DFT-PBEsol run on trigonal BaMnP2S8 [P-3] finished: hole effective mass mh* harmonically averaged over directions = 0.820 m₀, GH = 29.00 GPa, Young's modulus (Voigt–Reuss–Hill average) = 68.74 GPa, elastic modulus C11 = 91.07 GPa, elastic modulus C12 = 16.94 GPa, elastic modulus C13 = 18.01 GPa
SCAN run on tetragonal KHBr2 [I4/mcm] finished: hole effective mass mh* harmonically averaged over directions = 1.109 m₀